Computed values

a Si vacancy near the interface of SiO2 on the polar faces of 4H-SiC (model 4) (within the 4H-SiC layer, 3.8 Å from its C-polar (000-1) face adjoining SiO2 at interface 2, site bonded to 4 C) was studied in HSE06 hybrid DFT (remark: one site in one model; this method missed its lab check), where its isotropic C-13 hyperfine coupling of the atom with the most spin (charge state -3) equals 118.0 MHz.